DFT results

| compound | case | functional | remark | result |
|---|---|---|---|---|
| non-crystalline In–Ga–Zn oxide with [In]:[Ga]:[Zn] = 4:2:3 | Zn atom (bonded to 4 O; 3.79 Å from the defect) at an O vacancy holding one H (charge +1; as H on metal; the missing O was bonded to 2 In and 2 Zn; nearest metals Zn at 1.8 Å, Zn at 1.9 Å, In at 2.0 Å, In at 2.6 Å and In at 3.7 Å) | r²SCAN | such values missed their lab check; a learned potential made the glass | quadrupole coupling C_Q of ⁶⁷Zn 34.4 MHz; field-gradient asymmetry η 0.53 |
| amorphous InGaZnO₄ | Zn atom (bonded to 4 O; 2.98 Å from the defect) at interstitial H (charge +1; as a hydroxyl; nearest metals Ga at 2.4 Å, Zn at 2.5 Å, Zn at 2.7 Å, Zn at 2.8 Å and Ga at 3.0 Å) | HSE06 on r2SCAN geometries | such values missed their lab check; a learned potential made the glass | quadrupole coupling C_Q of ⁶⁷Zn -15.1 MHz |
| non-crystalline In–Ga–Zn oxide with [In]:[Ga]:[Zn] = 1:1:4 | Zn atom (bonded to 5 O; to 4 O without the defect; 3.85 Å from the defect) at an O vacancy holding two H (charge +2; as one H on metal and a hydroxyl; the missing O was bonded to 2 Ga and 1 Zn; nearest metals Ga at 1.8 Å, Zn at 1.9 Å, Ga at 2.0 Å, Ga at 3.2 Å and Ga at 3.4 Å) | HSE06 on r2SCAN geometries | such values missed their lab check; a learned potential made the glass | quadrupole coupling C_Q of ⁶⁷Zn -19.1 MHz |
| indium zinc oxide (amorphous, 1 In per 5 Zn) | Zn atom (bonded to 5 O at 1.98 to 2.21 Å), non-defective cell, melt-quench realization 1 | r²SCAN | such values missed their lab check; a learned potential made the glass; the sign means little, as η is near 1 | quadrupole coupling C_Q of ⁶⁷Zn -20.4 MHz; field-gradient asymmetry η 0.94 |
| amorphous In-Zn oxide (In:Zn = 1:1) | Zn atom (bonded to 5 O; 2.77 Å from the defect) at an O vacancy (charge +2; the missing O was bonded to 3 In and 1 Zn; nearest metals Zn at 2.1 Å, In at 2.4 Å, In at 2.6 Å, In at 2.7 Å and Zn at 2.8 Å) | LAK on r2SCAN geometries | such values missed their lab check; a learned potential made the glass | quadrupole coupling C_Q of ⁶⁷Zn -15.5 MHz |
| non-crystalline In–Ga–Zn oxide with [In]:[Ga]:[Zn] = 1:1:2 | Zn atom (bonded to 3 O; 3.41 Å from the defect) at interstitial H (charge -1; as H on metal; nearest metals Ga at 1.7 Å, In at 1.9 Å, Zn at 2.7 Å, In at 3.1 Å and Zn at 3.2 Å) | HSE06 on r2SCAN geometries | such values missed their lab check; a learned potential made the glass; usually not the lowest form at this charge | quadrupole coupling C_Q of ⁶⁷Zn 42.4 MHz |
| indium zinc oxide (amorphous, 1 In per 3 Zn) | Zn atom (bonded to 4 O; 3.82 Å from the defect) at interstitial H (charge +1; as a hydroxyl; nearest metals Zn at 2.3 Å, Zn at 2.4 Å, Zn at 2.4 Å, Zn at 2.6 Å and Zn at 2.6 Å) | HSE06 on r2SCAN geometries | such values missed their lab check; a learned potential made the glass; the sign means little, as η is near 1 | quadrupole coupling C_Q of ⁶⁷Zn 18.1 MHz |
| gallium zinc oxide (amorphous, 1 Ga per 2 Zn) | Zn atom (bonded to 4 O at 1.94 to 2.00 Å), non-defective cell, melt-quench realization 1 | r2SCAN with semicore states | such values missed their lab check; a learned potential made the glass | quadrupole coupling C_Q of ⁶⁷Zn 16.1 MHz |
| amorphous In-Ga-Zn oxide (In:Ga:Zn = 5:1:6) | Zn atom (bonded to 4 O; 3.84 Å from the defect) at an O vacancy holding two H (charge 0; as two H on metals; the missing O was bonded to 2 In and 1 Ga; nearest metals Ga at 1.8 Å, In at 2.1 Å, Zn at 3.0 Å, In at 3.2 Å and Zn at 3.4 Å) | LAK on r2SCAN geometries | such values missed their lab check; a learned potential made the glass; includes a lasting rearrangement of the glass; the sign means little, as η is near 1 | quadrupole coupling C_Q of ⁶⁷Zn 14.3 MHz |
| non-crystalline In–Ga–Zn oxide with [In]:[Ga]:[Zn] = 2:1:1 | Zn atom (bonded to 4 O; 2.49 Å from the defect) at interstitial H (charge -1; as H on metal; nearest metals Ga at 1.9 Å, In at 2.0 Å, Zn at 2.5 Å, In at 3.0 Å and In at 3.1 Å) | r²SCAN | such values missed their lab check; a learned potential made the glass; usually not the lowest form at this charge | quadrupole coupling C_Q of ⁶⁷Zn 30.9 MHz; field-gradient asymmetry η 0.44 |
| amorphous In-Ga-Zn oxide (In:Ga:Zn = 3:1:2) | Zn atom (bonded to 5 O at 1.94 to 2.49 Å), defect-free, quenched sample 6 | HSE06 on r2SCAN geometries | such values missed their lab check; a learned potential made the glass | quadrupole coupling C_Q of ⁶⁷Zn -14.3 MHz |
| gallium zinc oxide (amorphous, 1 Ga per 1 Zn) | Zn atom (bonded to 4 O at 1.92 to 2.10 Å), non-defective cell, melt-quench realization 2 | r2SCAN with semicore states | such values missed their lab check; a learned potential made the glass | quadrupole coupling C_Q of ⁶⁷Zn 20.1 MHz |
| non-crystalline In–Ga–Zn oxide with [In]:[Ga]:[Zn] = 1:3:6 | Zn atom (bonded to 4 O; 3.05 Å from the defect) at interstitial H (charge +1; as a hydroxyl; nearest metals Zn at 2.4 Å, Zn at 2.5 Å, Zn at 2.7 Å, Ga at 2.9 Å and In at 2.9 Å) | r²SCAN | such values missed their lab check; a learned potential made the glass | quadrupole coupling C_Q of ⁶⁷Zn -14.7 MHz; field-gradient asymmetry η 0.06 |
| non-crystalline In–Ga–Zn oxide with [In]:[Ga]:[Zn] = 1:3:2 | Zn atom (bonded to 4 O; 3.53 Å from the defect) at interstitial H (charge -1; as H on metal; nearest metals Ga at 1.5 Å, Zn at 2.6 Å, Ga at 3.0 Å, Ga at 3.0 Å and Ga at 3.1 Å) | HSE06 on r2SCAN geometries | such values missed their lab check; a learned potential made the glass; usually not the lowest form at this charge | quadrupole coupling C_Q of ⁶⁷Zn 22.0 MHz |
| gallium zinc oxide (amorphous, 5 Ga per 1 Zn) | Zn atom (bonded to 4 O at 1.90 to 1.98 Å), non-defective cell, melt-quench realization 1 | r²SCAN | such values missed their lab check; a learned potential made the glass | quadrupole coupling C_Q of ⁶⁷Zn -12.9 MHz; field-gradient asymmetry η 0.64 |
| amorphous In-Ga-Zn oxide (In:Ga:Zn = 5:1:3) | Zn atom (bonded to 5 O; 3.11 Å from the defect) at interstitial H (charge +1; as a hydroxyl; nearest metals Zn at 2.3 Å, Zn at 2.6 Å, In at 2.6 Å, In at 2.6 Å and Ga at 2.8 Å) | LAK on r2SCAN geometries | such values missed their lab check; a learned potential made the glass | quadrupole coupling C_Q of ⁶⁷Zn 18.0 MHz |
| non-crystalline In–Ga–Zn oxide with [In]:[Ga]:[Zn] = 3:1:1 | Zn atom (bonded to 5 O at 2.03 to 2.15 Å), non-defective cell, melt-quench realization 1 | HSE06 on r2SCAN geometries | such values missed their lab check; a learned potential made the glass | quadrupole coupling C_Q of ⁶⁷Zn 18.3 MHz |